Computed values

SrCdSn2P4 in I-4 by PET-OMat-S (machine-learned potential) → G_VRH 10.53 GPa, Hill Young's modulus EH 29.16 GPa, elastic constant C11 69.88 GPa, elastic constant C12 41.30 GPa, elastic constant C13 39.90 GPa, elastic constant C33 37.69 GPa
InB3P2As2 in Cm by PET-OMAD-S (machine-learned potential) → G_VRH 73.63 GPa, Hill Young's modulus EH 181.2 GPa, Hill-averaged Poisson ratio 0.231, HV (empirical estimate) 11.12 GPa, longitudinal wave velocity of the polycrystalline aggregate 6.610 km s⁻¹, shear sound speed (polycrystalline) 3.912 km s⁻¹
SiC3O8 in C2 by GGA-PBEsol → G_VRH 58.15 GPa, Hill Young's modulus EH 143.5 GPa, highest Γ-point phonon frequency of the simulation cell 1282 cm^-1, Hill-averaged Poisson ratio 0.234, longitudinal wave velocity of the polycrystalline aggregate 7.919 km s⁻¹, shear sound speed (polycrystalline) 4.669 km s⁻¹
InAu2ZnAl in P3m1 by SevenNet-0 (machine-learned potential) → G_VRH 8.97 GPa, Hill Young's modulus EH 26.00 GPa, elastic constant C11 102.0 GPa, elastic constant C12 74.54 GPa, elastic constant C13 79.88 GPa, elastic constant C33 92.75 GPa
HfZrCTe in P-6m2 by PET-OMAD-S (machine-learned potential) → G_VRH 93.12 GPa, Hill Young's modulus EH 229.1 GPa, elastic constant C11 246.5 GPa, elastic constant C12 79.68 GPa, elastic constant C13 89.06 GPa, elastic constant C33 266.5 GPa
NiRh2Zn3 in P4/mmm by SevenNet-0 (machine-learned potential) → G_VRH 56.11 GPa, Hill Young's modulus EH 152.2 GPa, elastic constant C11 229.7 GPa, elastic constant C12 156.6 GPa, elastic constant C13 154.9 GPa, elastic constant C33 201.4 GPa
Sc2TiN3 in I4/mmm by SevenNet-l3i5 (machine-learned potential) → G_VRH 136.5 GPa, Hill Young's modulus EH 341.5 GPa, elastic constant C11 403.4 GPa, elastic constant C12 150.8 GPa, elastic constant C13 128.8 GPa, elastic constant C33 429.7 GPa
TiIn3 in I4/mmm by MACE-MPA-0 (machine-learned potential) → G_VRH 31.23 GPa, Hill Young's modulus EH 82.24 GPa, elastic constant C11 109.3 GPa, elastic constant C12 75.72 GPa, elastic constant C13 42.92 GPa, elastic constant C33 131.3 GPa